Computed values

compound; space group; case; method; remark; result
monoclinic K2Ga2As3; P21/c; +2.25% strain along the [100] axis, no transverse cell relaxation; DFT (PBEsol); without LO-TO splitting; ω_max(Γ) 248 cm⁻¹
hexagonal Cs4RbKP2; P-6m2; -; r2SCAN meta-GGA; -; formation energy per atom -0.31 eV atom⁻¹
orthorhombic V5Si; Cmmm; -; DFT-LDA; -; DOS near EF (about ±0.2 eV) 0.999 states/eV per atom
orthorhombic Nb5Cd; Cmmm; -; HSE06 hybrid DFT; -; volume 18.2 Å³/atom
TaAu6Sb; P4/mmm; on the lattice of TaPd6Sb; optB86b-vdW; -; computed electronic band gap 0.00 eV
rhombohedral Bi; R-3m; +1.5% uniaxial strain along [11-20], other dimensions held; MGGAC; doubtful: the k-mesh, or the interpolation on it, may be too coarse; DOS near EF (about ±0.2 eV) 0.055 states/eV per atom
WNbRe2Te8; Imm2; -; r²SCAN+rVV10; -; "mass density 8.860 g/cc; mean nearest-neighbour distance 2.717 Å; a 3.654 Å; b lattice parameter 27.25 Å; lattice parameter c 6.285 Å; average nearest-neighbor distance at the 6-coordinate Nb site 2.784 Å"
orthorhombic K4Cu2AsSb; Amm2; -; DFT-LDA; -; hole effective mass (harmonic mean over directions) 1.359 m0
cubic CoAl; P213; using the PtAl cell parameters; r2SCAN meta-GGA; -; magnetic moment per atom 0.54 μ_B/atom
trigonal PbB2O3F2; P31m; -; SCAN+rVV10; -; volume 10.2 Å³/atom
monoclinic La4TaAs2Te; P2/m; -; HSE12; -; volume 30.7 Å³/atom
tetragonal PdNi2In; P4/mmm; -; r2SCAN meta-GGA; -; "a 3.844 Å; lattice parameter c 3.761 Å; mass density 10.12 g/cc; mean nearest-neighbour distance 2.689 Å; smallest first-neighbour distance of indium 2.689 Å; longest In bond length in the first coordination shell 2.718 Å"